Computed values

formula; space group; theory; volume-normalised absorption cross-section of a small spherical particle in water over 400–700 nm [μm²/μm³]; volume-normalised absorption cross-section of a small spherical particle in water over 700–1350 nm [μm²/μm³]
MgRh3Ir2; C2/m; r2SCAN meta-GGA; 9.3; 2.1
AcPd₂Al₃; P6/mmm; r2SCAN meta-GGA; 21; 7.1
Zn₂In₂Sn; P2/m; r2SCAN meta-GGA; 4.8; 1.4
Y₄Al₅Si₂; P2/m; r2SCAN meta-GGA; 14; 5.8